Simulation summary

compound & space group & system & functional & remark & result & experimental value \\
\hline
TiPt$_{2}$Se$_{5}$Te & P3m1, No. 156 & - & r²SCAN-L & doubtful: it includes the strain energy of another functional's geometry & formation energy per atom -0.60 eV/atom & - \\
CoPt$_{2}$Pd$_{2}$ & I4/mmm, No. 139 & - & GGA-PBEsol & - & magnetic moment 0.60 μB/atom & - \\
LaAgZn$_{2}$ & Fm$\bar{3}$m, No. 225 & - & HSE & - & density of states within about 0.2 eV of the Fermi energy 0.364 states/eV per atom; mean Fermi velocity ⟨v$_{F}$⟩ 4.695 10⁵ m/s; Hill shear modulus 17.03 GPa; VRH Young's modulus 46.83 GPa; elastic tensor component C$_{11}$ 87.63 GPa; elastic tensor component C$_{12}$ 49.58 GPa & - \\
VMoNi$_{8}$ & P4/m, No. 83 & uniaxially strained by -0.8% along [100] & PET-OMat-S (machine-learned potential) & - & strain energy per atom 0.388 meV atom⁻¹; uniaxial normal stress (compression negative) -1.333 GPa & - \\
VMoSi3C5 & P3m1 & - & PET-MAD-S 1.6 (machine-learned potential) & - & elastic tensor component C$_{44}$ 72.46 GPa; Poisson's ratio from the Hill-averaged bulk and shear moduli 0.284; polycrystalline longitudinal sound velocity 8.999 km s⁻¹; speed of sound (shear waves, polycrystal) 4.942 km s⁻¹; Debye temperature Θ$_{D}$ from the average sound velocity 736.1 K & - \\
corundum-type titanium sesquioxide & - & - & PBEsol+DMFT & - & long-time d-shell moment in the paramagnet (maximum over sites) 0.165 μB; largest instantaneous d-shell moment m$_{inst}$ 1.330 μB; effective mass enhancement 1.363 & - \\
cubic barium titanium oxide & - & - & HSE & - & calculated energy gap 3.26 eV & band gap = 3.41 eV (thermal gap from high-temperature equilibrium conductivity (above 600 C), conductivity minimum vs PO2) \\
AgZnGaSe3 & Cm & +0.5% uniaxial strain along [010] & MACE-MPA-0 (machine-learned potential) & - & cell volume per atom 25.2 Å3/atom & - \\
YInPt$_{2}$O$_{7}$ & Imma, No. 74 & - & GGA-PBEsol & - & harmonic average of the effective mass of holes over crystal directions 1.451 mₑ; Hill shear modulus 98.20 GPa; VRH Young's modulus 255.1 GPa; Poisson's ratio from the Hill-averaged bulk and shear moduli 0.299; polycrystalline longitudinal sound velocity 6.101 km s⁻¹ & - \\
Pt$_{3}$AgCu$_{4}$ & Pmm2, No. 25 & uniaxially strained by -2% along [010] & PET-MAD-S 1.6 (machine-learned potential) & - & strain energy per atom 1.304 meV atom⁻¹; uniaxial normal stress (compression negative) -1.472 GPa & - \\
wurtzite-stannite Cu$_{2}$MnSiSe$_{4}$ & - & - & HSE & - & calculated energy gap 1.78 eV & - \\
Nb$_{4}$W$_{5}$Mo & P4/mmm, No. 123 & uniaxially strained by -0.8% along [100] & GGA-PBEsol & - & density of states within about 0.2 eV of the Fermi energy 0.489 states/eV per atom; strain energy per atom 1.300 meV atom⁻¹; uniaxial normal stress (compression negative) -2.851 GPa & - \\
MgRh$_{5}$P & P4/mmm, No. 123 & - & r²SCAN & - & calculated energy gap 0.00 eV & - \\
BaSi$_{7}$P$_{10}$ & P1, No. 1 & +1.6% biaxial strain parallel to (001), zero out-of-plane strain & HSE & - & calculated direct gap E$_{g}$,dir 1.569 eV; strain energy per atom 5.441 meV atom⁻¹; ⟨σ$_{∥}$⟩ (tension positive) 2.377 GPa & - \\
MgZr$_{3}$N & Pm$\bar{3}$m, No. 221 & - & MACE-MPA-0 (machine-learned potential) & - & bulk modulus B 123 GPa & - \\
In$_{2}$AlGa$_{2}$P$_{4}$As & Cm, No. 8 & uniaxially strained by +1.2% along [100] & GGA-PBEsol & - & average electron effective mass 0.09 mₑ & - \\